formula, case, method, remark, ¹⁷O QCC (C_Q) [MHz]
amorphous InGaZnO4, "O atom (bonded to 1 In, 1 Ga and 1 Zn; to 2 In, 1 Ga and 1 Zn without the defect; 2.59 Å from the defect) at interstitial H (charge -1; as a hydroxyl; nearest metals Zn at 2.4 Å, Ga at 2.4 Å, Zn at 2.5 Å, In at 2.7 Å and In at 2.8 Å)", HSE06 on r²SCAN geometries, "such values missed their lab check; a learned potential made the glass; metals trap two of the electrons, and in HSE06 such forms are almost never as stable as charge +1", 5.12